Simulation summary

## SbAs₂Se₆ [C2/c]
vdW-DF3-opt1 results
DOS within ~0.4 eV of E_F: 0.306 states/eV per atom

## Sn₄Bi₂P [R3̄m]
OFR2 results
DOS within ~0.4 eV of E_F: 0.422 states/eV per atom

## VZnGa₂ [I4̄m2]
MVS results
DOS within ~0.2 eV of E_F: 0.446 states/eV per atom
⟨v_F⟩: 4.095 10⁵ m/s

## copper indium telluride [I4̄2d], point defect Mn_In, doped with 25% manganese
GGA-PBEsol results
total spin magnetic moment of the cell: 4 μ_B
largest local magnetic moment (spin contribution): 3.987 μ_B

## Ag₂HgSnS₃Te [Cm], neutral point defect Vac_Te, periodic cell with 32 atoms
r²SCAN50 results
calculated width of the largest electronic gap close to E_F: 3.274 eV
calculated gap between the highest occupied and lowest unoccupied levels: 3.274 eV

## Ba₄Mn₃NiAs₄N₂ [P1]
MACE-MPA-0 (machine-learned potential) results
remark: doubtful: the cell and its end members may not have kept one structure
E_mix (ref. Ba₂Ni₂As₂N and Ba₂Mn₂As₂N, both C2/m): -27.00 meV per atom

## ordered W₀.₅Mo₄.₅Ge₃ [C2], neutral point defect W_Ge (next to 9 Mo and 1 W), 32-site supercell, all Δμ = 0 relative to the elemental phases
HSE results
remark: doubtful: it includes the strain energy of another functional's geometry
defect formation enthalpy ΔH_f: 1.16 eV

## CsAuH3 [I4/mmm], (100) surface, 9.3 Å film
r²SCAN results
CBM depth below vacuum: 2.00 eV

## Mg₂Zn₂Al, (100) slab, slab thickness of about 13 Å, indexed in the ordered cell, Mg atoms nearest the surface replaced with Pb
HSE results
workfunction: 3.97 eV

## Ta8B15P [P-6m2]
HSE results
DOS within ~0.4 eV of E_F: 0.291 states/eV per atom

## ordered PbSn₂S₁.₅Se₁.₅ [P2/m], (110) slab, 7.2 Å thick layer
r²SCAN results
CBM depth below vacuum: 4.32 eV

## AgInGa2 [P4/mmm], neutral Ga-on-Ag antisite, 32-atom cell
r²SCAN results
DOS within ~0.4 eV of E_F: 0.349 states/eV per atom

## GaAlNAs [P222₁], point defect Sb_As, substituted fraction x = 1/8
PET-MAD-S 1.6 (machine-learned potential) results
substitutional energy: 1.61 eV

## ZrGe2N4 [R3m], In substituting for Ge (3-fold site), 1 in 8
GGA-PBEsol results
remark: doubtful: the moment doesn't fit the electron count, so bands are partly filled on this k-mesh
total spin magnetic moment of the cell: 0.597 μ_B
largest local magnetic moment (spin contribution): 0.050 μ_B

## GaBiTe₂ [R3̄m], point defect S_Te, substituted fraction x = 1/14
GGA-PBEsol results
remark: doubtful
substitutional energy: -0.22 eV

## Hf₅C₄N [C2/m], (100) slab, 4.7 Å thick layer
HSE results
calculated E_gap: 0.00 eV

## AuCu₃ [P6₃/mmc], neutral point defect Vac_Cu, 24-atom cell, Au-rich growth conditions
r²SCAN results
remark: doubtful
defect formation enthalpy ΔH_f: 0.69 eV

## Ta₅W [Cmmm], (010) slab, 13.8 Å thick layer
HISS results
remark: doubtful: it includes the strain energy of another functional's geometry
specific surface energy: 2.90 J m⁻²

## CaPbO3 [Pnma], (100) surface, 11.8 Å film
r²SCAN results
ionization potential: 6.47 eV

## A15 Nb3Sn [Pm-3n], Ta substituting for Nb, 1 in 24
SevenNet-0 (machine-learned potential) results
substitutional energy: 0.11 eV

## LaIrNi₂ [R3m], point defect Mn_Ir, substituted fraction x = 1/8
GGA-PBEsol results
DOS within ~0.4 eV of E_F: 0.863 states/eV per atom
spin polarization around the Fermi energy: -1.00 %
total spin magnetic moment of the cell: 2.375 μ_B
largest local magnetic moment (spin contribution): 2.504 μ_B

## Cu₄MnSe₄ [I4̄2m], (001) slab, 11.1 Å thick layer
r²SCAN results
specific surface energy: 0.65 J m⁻²

## Mg₂PtAl [P6₃/mmc], (112̄0) slab, 10.9 Å thick layer
HSE results
remark: doubtful: it includes the strain energy of another functional's geometry
specific surface energy: 1.34 J m⁻²

## Fe2Co2Ni [I4mm], (100) surface, 6.1 Å film
PBEsol+DMFT results
largest long-lived d-shell local moment in the paramagnetic state: 2.523 μ_B
maximum short-time (τ = 0) d-shell moment: 2.750 μ_B